First-principles data

an InGaAs (In fraction 0.8125)/In0.5625Al0.1875Ga0.25As0.8125Sb0.1875 heterostructure, (001) orientation, at the in-plane lattice constant of In0.75Al0.25As was studied in HSE06 with spin–orbit coupling, where its electron barrier from the first layer into the second equals 0.326 eV, its hole barrier from the first layer into the second equals -0.0724 eV, its calculated first layer's gap equals 0.406 eV and its calculated second layer's gap equals 0.660 eV.
In0.3125Ga0.6875As/GaAs0.75Sb0.25 on In0.25Al0.75As(001) was studied in HSE06 with spin–orbit coupling, where its electron barrier from the first layer into the second equals 0.277 eV, its hole barrier from the first layer into the second equals -0.229 eV, its calculated first layer's gap equals 0.801 eV and its calculated second layer's gap equals 0.849 eV.
an In0.3125Ga0.6875As0.75Sb0.25/In0.125Al0.625Ga0.25As0.625Sb0.375 heterostructure, (001) orientation, at the in-plane lattice constant of InP was studied in HSE06 with spin–orbit coupling, where its electron barrier from the first layer into the second equals 0.782 eV, its hole barrier from the first layer into the second equals 0.203 eV, its calculated first layer's gap equals 0.495 eV and its calculated second layer's gap equals 1.48 eV.
Within HSE06 with spin–orbit coupling, a GaN/InAlN (In fraction 0.0625) heterostructure, (0001) orientation, at the in-plane lattice constant of GaN is found to have an electron barrier from the first layer into the second of 0.978 eV, a calculated first layer's gap of 3.22 eV and a calculated second layer's gap of 4.72 eV.
Within HSE06 with spin–orbit coupling, a CdS0.375Se0.5625Te0.0625/Zn0.75Cd0.25Se0.25Te0.75 heterostructure, (001) orientation, at the in-plane lattice constant of ZnTe is found to have an electron barrier from the first layer into the second of 0.845 eV, a hole barrier from the first layer into the second of -0.659 eV, a calculated first layer's gap of 1.43 eV and a calculated second layer's gap of 1.61 eV.
an In0.3125Ga0.6875As0.75P0.25/In0.4375Al0.4375Ga0.125P heterostructure, (001) orientation, at the in-plane lattice constant of GaAs was studied in HSE06 with spin–orbit coupling, where its electron barrier from the first layer into the second equals 0.297 eV, its hole barrier from the first layer into the second equals 0.706 eV, its calculated first layer's gap equals 1.16 eV and its calculated second layer's gap equals 2.16 eV.
Within HSE06 with spin–orbit coupling, In0.3125Ga0.6875As/Al0.625Ga0.375As0.75Sb0.25 on In0.25Al0.75As(001) is found to have an electron barrier from the first layer into the second of 0.809 eV, a hole barrier from the first layer into the second of 0.0233 eV, a calculated first layer's gap of 0.801 eV and a calculated second layer's gap of 1.63 eV.
Within HSE06 with spin–orbit coupling, an In0.5625Ga0.4375As0.875P0.125/InAlAs (In fraction 0.25) heterostructure, (001) orientation, at the in-plane lattice constant of InP is found to have an electron barrier from the first layer into the second of 0.770 eV, a hole barrier from the first layer into the second of 0.276 eV, a calculated first layer's gap of 0.707 eV and a calculated second layer's gap of 1.75 eV.
Within HSE06 with spin–orbit coupling, a ZnCdSe (Zn fraction 0.5625)/Cd0.1875Mg0.8125S0.75Se0.25 heterostructure, (001) orientation, at the in-plane lattice constant of Zn0.75Cd0.25Se is found to have an electron barrier from the first layer into the second of 0.662 eV, a hole barrier from the first layer into the second of 1.06 eV, a calculated first layer's gap of 1.79 eV and a calculated second layer's gap of 3.51 eV.
a NaSbO3/PbTi0.25Ge0.75O3 heterostructure, (001) orientation, at the in-plane lattice constant of SrTiO3 was studied in a dielectric-dependent hybrid with spin–orbit coupling (remark: this method failed a lab check: barrier for electrons), where its electron barrier from the first layer into the second equals 1.06 eV.
Within HSE06 with spin–orbit coupling, a ZnSTe (Te fraction 0.8125)/GaSb heterostructure, (110) orientation, at the in-plane lattice constant of InAs0.4375P0.5625 (remark: this method failed a lab check: barrier for electrons) is found to have an electron barrier from the first layer into the second of -0.214 eV.
Within a dielectric-dependent hybrid with spin–orbit coupling, β-Al0.5In0.25Ga1.25O3/β-Al1.5In0.25Ga0.25O3 on β-Al0.5Ga1.5O3(001) is found to have an electron barrier from the first layer into the second of 0.716 eV, a calculated first layer's gap of 5.24 eV and a calculated second layer's gap of 6.31 eV.
Al0.1875Ga0.8125N/Al0.75Ga0.25N on AlN(0001) was studied in HSE06 with spin–orbit coupling, where its electron barrier from the first layer into the second equals 0.732 eV, its calculated first layer's gap equals 3.69 eV and its calculated second layer's gap equals 5.04 eV.
an In0.25Ga0.75As0.25Sb0.75/InAlAs (In fraction 0.125) heterostructure, (001) orientation, at the in-plane lattice constant of InP was studied in HSE06 with spin–orbit coupling, where its electron barrier from the first layer into the second equals 0.196 eV, its hole barrier from the first layer into the second equals 1.08 eV, its calculated first layer's gap equals 0.403 eV and its calculated second layer's gap equals 1.68 eV.
Within HSE06 with spin–orbit coupling, In0.875Ga0.125As/In0.3125Al0.6875As0.8125Sb0.1875 on InAs(001) is found to have an electron barrier from the first layer into the second of 0.875 eV, a hole barrier from the first layer into the second of 0.0163 eV, a calculated first layer's gap of 0.256 eV and a calculated second layer's gap of 1.15 eV.
Within HSE06 with spin–orbit coupling, In0.3125Ga0.6875As/In0.0625Al0.625Ga0.3125As0.8125Sb0.1875 on In0.25Al0.75As(001) is found to have an electron barrier from the first layer into the second of 0.776 eV, a hole barrier from the first layer into the second of 0.110 eV, a calculated first layer's gap of 0.801 eV and a calculated second layer's gap of 1.69 eV.
Within HSE06 with spin–orbit coupling, an In0.1875Ga0.8125As0.0625Sb0.9375/AlSb heterostructure, (001) orientation, at the in-plane lattice constant of GaSb is found to have an electron barrier from the first layer into the second of 0.598 eV, a hole barrier from the first layer into the second of 0.478 eV, a calculated first layer's gap of 0.380 eV and a calculated second layer's gap of 1.46 eV.
a LaGaO3/KTa0.5Nb0.5O3 heterostructure, (001) orientation, at the in-plane lattice constant of GdScO3 was studied in a dielectric-dependent hybrid with spin–orbit coupling (remark: this method failed a lab check: barrier for electrons), where its electron barrier from the first layer into the second equals -2.21 eV.
Within HSE06 with spin–orbit coupling, In0.5Ga0.5Sb/AlSb on In0.25Al0.75Sb(001) is found to have an electron barrier from the first layer into the second of 0.644 eV, a hole barrier from the first layer into the second of 0.456 eV, a calculated first layer's gap of 0.271 eV and a calculated second layer's gap of 1.37 eV.
Within a dielectric-dependent hybrid with spin–orbit coupling, a β-Al0.25In0.25Ga1.5O3/β-(Al0.75Ga0.25)2O3 heterostructure, (−201) orientation, at the in-plane lattice constant of β-Al0.5Ga1.5O3 is found to have an electron barrier from the first layer into the second of 1.13 eV, a calculated first layer's gap of 5.12 eV and a calculated second layer's gap of 6.79 eV.
an InGaAs (In fraction 0.6875)/InAlAs (In fraction 0.3125) heterostructure, (110) orientation, at the in-plane lattice constant of In0.25Ga0.75As was studied in HSE06 with spin–orbit coupling, where its electron barrier from the first layer into the second equals 0.808 eV, its hole barrier from the first layer into the second equals 0.513 eV, its calculated first layer's gap equals 0.534 eV and its calculated second layer's gap equals 1.85 eV.
an In0.5625Al0.375Ga0.0625As/GaAsSb (Sb fraction 0.9375) heterostructure, (001) orientation, at the in-plane lattice constant of InP was studied in HSE06 with spin–orbit coupling, where its electron barrier from the first layer into the second equals 0.500 eV, its hole barrier from the first layer into the second equals -0.984 eV, its calculated first layer's gap equals 1.17 eV and its calculated second layer's gap equals 0.688 eV.
a GaAsSb (Sb fraction 0.6875)/InAlAs (In fraction 0.3125) heterostructure, (001) orientation, at the in-plane lattice constant of In0.25Al0.75As was studied in HSE06 with spin–orbit coupling, where its electron barrier from the first layer into the second equals 0.120 eV, its hole barrier from the first layer into the second equals 1.06 eV, its calculated first layer's gap equals 0.720 eV and its calculated second layer's gap equals 1.90 eV.
a GaAsSb (Sb fraction 0.8125)/InAlAs (In fraction 0.75) heterostructure, (110) orientation, at the in-plane lattice constant of InP was studied in HSE06 with spin–orbit coupling, where its electron barrier from the first layer into the second equals -0.465 eV, its hole barrier from the first layer into the second equals 0.740 eV, its calculated first layer's gap equals 0.625 eV and its calculated second layer's gap equals 0.900 eV.